CF3 adsorbed on bare Cu(111), coverage 1.14 per nm², intact by rev-vdW-DF2 => shortest interfacial C-Cu bond, adsorbate C to substrate Cu 1.99 angstrom